Computed values

* MgMn2F6 (space group P42/mnm): r2SCAN+U (remark: without LO-TO splitting) top zone-centre optical mode 527 cm-1
* C8H12FeK2N12 (space group R-3): r2SCAN+rVV10 (remark: without LO-TO splitting) top zone-centre optical mode 3634 cm-1
* GeSbTe (space group Pnna): r2SCAN+rVV10 (remark: without LO-TO splitting) top zone-centre optical mode 262 cm-1
* Zn3Mn9O16 (space group P-4m2): r2SCAN+U (remark: without LO-TO splitting) top zone-centre optical mode 665 cm-1